DFT results

| crystal | space group | theory | result |
|---|---|---|---|
| tetragonal AuNRhSr<sub>2</sub> | P4/mmm | hybrid DFT (HSE06) | density of states within about 0.2 eV of the Fermi level 0.362 states/eV per atom |
| Cu2HfAs2 | P-3m1 | HSE12s | density of states within about 0.2 eV of the Fermi level 0.096 states/eV per atom |
| tetragonal CrO<sub>2</sub>Sb<sub>2</sub>Se<sub>3</sub> | I4/mmm | DFT (LDA) | density of states within about 0.2 eV of the Fermi level 0.590 states/eV per atom; spin polarisation near the Fermi level 41.70 %; largest spin moment on one atom 3.158 μB |
| trigonal CGaHfMo | P-3m1 | hybrid DFT (HSE06) | density of states within about 0.2 eV of the Fermi level 0.275 states/eV per atom |